Calculated properties

Task: estimate the r²SCAN+rVV10 result for the reaction Pd* + 2 Cl* + CO(g) → Pd vacancy + PdCl2(CO)(g) at a top Pd atom (originally bonded to 4 Cl) on (110) facet of α-PdCl2 (1.55 nm² cell) (remark: not checked against measurements).
Answer: net reaction energy per atom removed 3.40 eV

Q: What does r²SCAN+rVV10 give for the reaction Cu* + 2 Cl* + THF(g) → Cu vacancy + CuCl2(THF)(g) at a top Cu atom (originally bonded to 4 Cl) on CuCl2 surface with (001) orientation (1.67 nm² cell) (remark: not checked against measurements; a lower magnetic state may exist)?
A: The net reaction energy per atom removed is 2.55 eV.

Task: estimate the rev-vdW-DF2//r²SCAN+rVV10 result for the reaction Ga* + 3 Hacnac(g) → Ga vacancy holding 3 H + Ga(acnac)3(g) (acnac = 4-iminopent-2-en-2-olate) at a top Ga atom (originally bonded to 3 O) on bare beta-Ga2O3(010) (1.37 nm² cell) (remark: r2SCAN+rVV10 missed its lab check on which materials etch; the surface is metastable, as it has a lower form).
Answer: net reaction energy per atom removed -3.12 eV

Task: estimate the rev-vdW-DF2//r²SCAN+rVV10 result for the reaction Al* + 3 F* + 2 pyridine(g) → Al vacancy + AlF3(py)2(g) (py = pyridine) at a top Al atom (originally bonded to 3 F and 3 O) on fluorinated α-Al2O3(0001), with 10.2 F per nm² (in a rebuilt form of the surface, 1.37 nm² cell) (remark: not checked against measurements; the starting site has a lower form; the surface has many rebuilt forms, and lower ones may exist).
Answer: net reaction energy per atom removed 1.43 eV

Task: estimate the HSE06-D3(BJ)//r²SCAN+rVV10 result for the reaction La* + 3 F* + CH3SH(g) → La vacancy + LaF2(SCH3)(g) + HF(g) at a top La atom (originally bonded to 9 F) on LaF3(0001) (1.33 nm² cell) (remark: r2SCAN+rVV10 missed its lab check on which materials etch).
Answer: net reaction energy per atom removed 6.74 eV

Task: estimate the RPBE//r²SCAN+rVV10 result for the reaction Sc* + 3 F* + Zn(C2H5)2(g) → Sc vacancy + ScF2(C2H5)(g) + ZnF(C2H5)(g) at a top Sc atom (originally bonded to 5 F) on ScF3(100) at its fivefold site (1.62 nm² cell) (remark: r2SCAN+rVV10 missed its lab check on which materials etch; the vacancy's form may be peculiar to r2SCAN+rVV10).
Answer: net reaction energy per atom removed 5.93 eV

Task: estimate the r²SCAN+rVV10 result for the reaction Zr* + 4 F* + Hhfac(g) → Zr vacancy + ZrF3(hfac)(g) + HF(g) at a top Zr atom (originally bonded to already come out onto the surface, 6.4 Å from its site, and has 6 F) on fluorinated monoclinic ZrO2(-111), with 18.0 F per nm² (in a rebuilt form of the surface, 1.33 nm² cell) (remark: this method missed its lab check on which materials etch; the surface has many rebuilt forms, and lower ones may exist; the surface is metastable, as it has a lower form).
Answer: net reaction energy per atom removed 2.44 eV

Task: estimate the RPBE//r²SCAN+rVV10 result for the etch reaction MgCl2(s) + 2 PMe3(g) → MgCl2(PMe3)2(g) of bulk MgCl2 (R-3m) (remark: only r2SCAN+rVV10 has a lab check's verdict).
Answer: net reaction energy per atom removed 0.04 eV

Q: What does HSE06-D3(BJ)//r²SCAN+rVV10 give for the reaction Hf* + 4 F* + 4 Hacac(g) → Hf vacancy + Hf(acac)4(g) + 4 HF(g) at a top Hf atom (originally bonded to 6 F) on non-crystalline HfF4 (1.39 nm² cell) (remark: r2SCAN+rVV10 missed its lab check on which materials etch; one site of one small amorphous model)?
A: The net reaction energy per atom removed is 2.78 eV.

Task: estimate the RPBE//r²SCAN+rVV10 result for the reaction La* + 3 Cl* + pyridine(g) → La vacancy + LaCl3(py)(g) (py = pyridine) at a top La atom (originally bonded to 8 Cl) on LaCl3(10-10) (1.96 nm² cell) (remark: not checked against measurements).
Answer: net reaction energy per atom removed 1.18 eV

Task: estimate the rev-vdW-DF2//r²SCAN+rVV10 result for the etch reaction NiCl2(s) + 2 CH3OH(g) → Ni(OCH3)2(g) + 2 HCl(g) of NiCl2 bulk (R-3m) (remark: only r2SCAN+rVV10 has a lab check's verdict).
Answer: net reaction energy per atom removed 3.12 eV

Q: What does r²SCAN+rVV10 give for the reaction Ga* + 3 F* + 3 Sn(acac)2(g) → Ga vacancy + Ga(acac)3(g) + 3 SnF(acac)(g) at a top Ga atom (originally bonded to 5 F) on non-crystalline GaF3 (1.39 nm² cell) (remark: this method missed its lab check on which materials etch; one site of one small amorphous model)?
A: The net reaction energy per atom removed is 1.14 eV.

Q: What does RPBE//r²SCAN+rVV10 give for the etch reaction MgF2(s) + H2(g) → MgHF(g) + HF(g) of bulk MgF2 (P42/mnm) (remark: only r2SCAN+rVV10 has a lab check's verdict)?
A: The net reaction energy per atom removed is 4.58 eV.

Task: estimate the ωB97M-V//r²SCAN+rVV10 result for the reaction Sr* + 2 F* + CH3OH(g) → Sr vacancy + SrF(OCH3)(g) + HF(g) at a top Sr atom (originally bonded to 7 F) on SrF2 surface with (111) orientation (1.29 nm² cell) (remark: r2SCAN+rVV10 missed its lab check on which materials etch).
Answer: net reaction energy per atom removed 7.58 eV

Q: What does ωB97M-V//r²SCAN+rVV10 give for the reaction Zr* + 4 F* + 3 C2H6(g) → ZrF(C2H5)3(g) + 3 HF(g) at the added Zr atom (originally bonded to 6 F) on β-ZrF4(100) with one extra ZrF4 unit (1.54 nm² cell) (remark: r2SCAN+rVV10 missed its lab check on which materials etch)?
A: The net reaction energy per atom removed is 9.56 eV.

Task: estimate the rev-vdW-DF2//r²SCAN+rVV10 result for the reaction Hf* + 4 F* + 2 CH4(g) → HfF2(CH3)2(g) + 2 HF(g) at the added Hf atom (originally bonded to 6 F) on (100) HfF4 with one additional HfF4 unit (1.52 nm² cell) (remark: r2SCAN+rVV10 missed its lab check on which materials etch).
Answer: net reaction energy per atom removed 5.96 eV

Q: What does HSE06-D3(BJ)//r²SCAN+rVV10 give for the etch reaction MgO(s) + 2 HCl(g) + 2 NH3(g) → MgCl2(NH3)2(g) + H2O(g) of MgO bulk (Fm-3m) (remark: only r2SCAN+rVV10 has a lab check's verdict)?
A: The net reaction energy per atom removed is -0.74 eV.

Q: What does rev-vdW-DF2//r²SCAN+rVV10 give for the etch reaction ZnO(s) + 2 HCl(g) + 2 PMe3(g) → ZnCl2(PMe3)2(g) + H2O(g) of ZnO bulk (P63mc) (remark: only r2SCAN+rVV10 has a lab check's verdict)?
A: The net reaction energy per atom removed is -2.03 eV.

Task: estimate the r²SCAN+rVV10 result for the reaction Hf* + 4 F* + NH3(g) → Hf vacancy + HfF4(NH3)(g) at a top Hf atom (originally bonded to 5 F and 1 O) on F-covered amorphous HfO2 (6.7 F atoms/nm²) (1.19 nm² cell) (remark: not checked against measurements; one patch of a glass that a learned potential made; the surface is metastable, as it has a lower form).
Answer: net reaction energy per atom removed 3.19 eV

Q: What does ωB97M-V//r²SCAN+rVV10 give for the reaction Al* + 3 F* + 2 HCl(g) → Al vacancy + AlFCl2(g) + 2 HF(g) at a top Al atom (originally bonded to 5 F) on (11-20) facet of α-AlF3 (1.39 nm² cell) (remark: r2SCAN+rVV10 missed its lab check on which materials etch)?
A: The net reaction energy per atom removed is 4.49 eV.

Q: What does r²SCAN+rVV10 give for the reaction Fe* + 2 Cl* + PMe3(g) → Fe vacancy + FeCl2(PMe3)(g) at a top Fe atom (originally bonded to 5 Cl) on FeCl2 surface with (10-14) orientation (1.50 nm² cell) (remark: not checked against measurements; includes a rearrangement of the surface; the vacancy's form may be peculiar to r2SCAN+rVV10)?
A: The net reaction energy per atom removed is 0.90 eV.

Q: What does HSE06-D3(BJ)//r²SCAN+rVV10 give for the reaction Ni* + 2 F* + 2 Hacac(g) → Ni vacancy + Ni(acac)2(g) + 2 HF(g) at a top Ni atom (originally bonded to 5 F) on NiF2 surface with (110) orientation (1.20 nm² cell) (remark: r2SCAN+rVV10 missed its lab check on which materials etch; another spin state is close in energy)?
A: The net reaction energy per atom removed is 3.65 eV.

Q: What does RPBE//r²SCAN+rVV10 give for the reaction In* + 3 F* + 3 CH3OH(g) → In vacancy + In(OCH3)3(g) + 3 HF(g) at a top In atom (originally bonded to 6 F) on InF3(01-12) (1.17 nm² cell) (remark: r2SCAN+rVV10 missed its lab check on which materials etch)?
A: The net reaction energy per atom removed is 4.50 eV.

Task: estimate the RPBE//r²SCAN+rVV10 result for the reaction Zn* + 2 F* + 2 SiCl4(g) → ZnCl2(g) + 2 SiFCl3(g) at the added Zn atom (originally bonded to 5 F) on (110) ZnF2 with one additional ZnF2 unit (1.65 nm² cell) (remark: r2SCAN+rVV10 missed its lab check on which materials etch).
Answer: net reaction energy per atom removed -1.42 eV